Task: estimate the r2SCAN+rVV10 result for Ti$_{2}$SnS$_{5}$ (P2$_{1}$/m).
Answer: E$_{f}$ -1.23 eV/atom

Q: What does r2SCAN+U give for LiMn2AsO6 (P1)?
A: The E$_{f}$ is -1.90 eV/atom.

Task: estimate the r²SCAN result for VNiGe (Pnma).
Answer: E$_{f}$ -0.40 eV/atom

Q: What does r²SCAN give for SrYOs3Si3 (P4/nmm)?
A: The E$_{f}$ is -0.60 eV/atom.

Task: estimate the r2SCAN+rVV10 result for SrPdIn (Pnma).
Answer: E$_{f}$ -0.71 eV/atom

Task: estimate the r2SCAN+U+rVV10 result for RbCaCrF$_{5}$ (Pmmm).
Answer: E$_{f}$ -3.28 eV/atom

Q: What does GGA-PBE give for SrNpO$_{4}$ (R$\bar{3}$m)?
A: The E$_{f}$ is -2.90 eV/atom.

Q: What does GGA-PBE give for ScPtSi (Pnma)?
A: The E$_{f}$ is -1.19 eV/atom.

Q: What does r2SCAN+rVV10 give for CsAuClF2 (I4/mmm)?
A: The E$_{f}$ is -1.70 eV/atom.

Q: What does r²SCAN give for La$_{3}$Lu$_{5}$O$_{12}$ (Pm)?
A: The E$_{f}$ is -3.77 eV/atom.

Task: estimate the HSE result for Ca$_{2}$CuZn$_{2}$Sb$_{3}$ (P6$_{3}$mc).
Answer: E$_{f}$ -0.57 eV/atom

Q: What does r2SCAN+U give for LiMnVO$_{5}$ (R32)?
A: The E$_{f}$ is -2.16 eV/atom.

Q: What does r2SCAN+rVV10 give for CePO (Cmce)?
A: The E$_{f}$ is -2.50 eV/atom.

Q: What does GGA-PBE give for ZrTa$_{4}$C$_{5}$ (I4/m)?
A: The E$_{f}$ is -0.66 eV/atom.

Task: estimate the r2SCAN+rVV10 result for Sr$_{2}$PoTe$_{4}$ (Cmmm).
Answer: E$_{f}$ -1.11 eV/atom

Task: estimate the GGA-PBE result for magnesium thioaluminate (I$\bar{4}$2m).
Answer: E$_{f}$ -1.18 eV/atom

Measurements on CaHg2 (phase not stated) find a formation enthalpy of -169 kJ/mol (298 K, Knudsen effusion mass spectrometry).
Q: What does r²SCAN give for CaHg2 (Fd-3m) (no spin)?
A: The E$_{f}$ is -0.36 eV/atom.

Q: What does GGA-PBE give for Hf$_{3}$Ru$_{2}$Si$_{3}$ (Cmcm)?
A: The E$_{f}$ is -0.84 eV/atom.

Task: estimate the r²SCAN result for ScRe3B4 (P63/m) (no spin).
Answer: E$_{f}$ -0.46 eV/atom

Q: What does r²SCAN give for Eu2PdTl (P4/mmm)?
A: The E$_{f}$ is -0.57 eV/atom.

Task: estimate the r²SCAN result for Mn$_{2}$Rh (Pnma).
Answer: E$_{f}$ -0.39 eV/atom

Task: estimate the GGA-PBE result for Tm$_{2}$WO$_{6}$ (P4$_{2}$/mnm).
Answer: E$_{f}$ -3.02 eV/atom

Measurements on TiSe (phase not stated) find a formation enthalpy of -1.15 eV/atom (298.15 K, provisional value, uncertainty 42 kJ/mol, phase homogeneity range uncertain, calorimetry).
Task: estimate the GGA-PBE result for titanium monoselenide (Pm$\bar{3}$m).
Answer: E$_{f}$ -0.85 eV/atom

Task: estimate the r2SCAN+rVV10 result for KTaSe3 (Pna21).
Answer: E$_{f}$ -1.09 eV/atom

Q: What does r2SCANh give for ordered Mg$_{0.8}$Zn$_{0.2}$O (C2/m)?
A: The E$_{f}$ is -2.71 eV/atom.

Task: estimate the r²SCAN result for MnCo3 (Pmmn).
Answer: E$_{f}$ 0.07 eV/atom

Task: estimate the GGA-PBE result for vanadium beryllide (I4/mmm).
Answer: E$_{f}$ -0.10 eV/atom

Q: What does GGA-PBE give for GdPdZn (P-62m)?
A: The E$_{f}$ is -0.72 eV/atom.

Task: estimate the r²SCAN result for Ba₂HfNbO₆ (Fm3̄m).
Answer: E$_{f}$ -3.35 eV/atom

Q: What does r²SCAN give for W$_{2}$CoB$_{2}$ (Immm) (no spin)?
A: The E$_{f}$ is -0.42 eV/atom.

Task: estimate the r²SCAN result for La$_{8}$Ni$_{8}$I$_{3}$ (P$\bar{6}$m2).
Answer: E$_{f}$ -0.63 eV/atom

Task: estimate the GGA-PBE result for LiBa$_{2}$Si$_{3}$ (Fmmm).
Answer: E$_{f}$ -0.44 eV/atom